DFT results

DFT-PBEsol predicts that KRb3Na2Ir2Br12 in Cm has a formation energy from the elements of -1.27 eV per atom.
DFT-PBEsol predicts that a neutral bismuth-site vacancy (site 1 of 2) in CaBi2ZrO6 in R3, rhombohedral (30-atom cell) has a net spin magnetization integrated over the cell of 1 μB and a max. atomic spin moment ms of 0.208 μB.
DFT-HSE06 predicts that the (101) surface of α-cristobalite GeO2 in P41212 (4.1 Å film) has an average nearest-neighbor distance of 1.756 Å, a distance between the top and bottom atomic planes of the slab of 2.493 Å and a min. internuclear distance of 1.741 Å.
r²SCAN+D3(BJ) predicts that Ga substituting for Ti in Zn2TiO4 in P4322 (1 in 4) has an energy of substitution of 5.56 eV.
DFT-r2SCAN gives a neutral rhodium-site vacancy (14-fold site) in Mg2VRh5B2 in P4/mbm, tetragonal (40-atom cell, from the pure elements) (remark: doubtful: a label or description may not fit the structure that was computed) an energy of formation of 2.71 eV.
DFT-HSE06 gives a (001)-oriented film of MnBiSe2Br (about 13 Å thick, with As for the outermost Bi) a max. atomic spin moment ms of 4.542 μB.
MACE-MPA-0 (machine-learned potential) gives Ta3AsP2 in P-6m2, hexagonal a bulk modulus B of 196 GPa.
DFT-HSE06 gives HfPtGe in Pnma, orthorhombic (remark: doubtful: it includes the strain energy of another functional's geometry) a formation energy from the elements of -1.08 eV per atom.
DFT-PBEsol gives a neutral Y vacancy (next to 8 Pt, 2 Sc and 4 Y) in Y5ScPt6 in C2/m (24-atom cell) an average DOS within approximately ±0.4 eV of the Fermi level of 0.575 states/eV per atom.
DFT (LDA) predicts that CrNi4 (001) in I4/m, tetragonal (5.2 Å film) has a γ_surf of 3.50 J/m2.
AM05 predicts that a selenium atom occupying an arsenic lattice site (site 2 of 3) in In3As2Sb in Pmm2, orthorhombic (12.5% Se) has a calculated electronic gap between occupied and empty levels of 0.000 eV.
r²SCAN+D3(BJ) gives a freestanding sheet of In5Ga3Te4Se4 in Cm, monoclinic (2 layers) (remark: doubtful) an E_vac − E_VBM of 5.27 eV.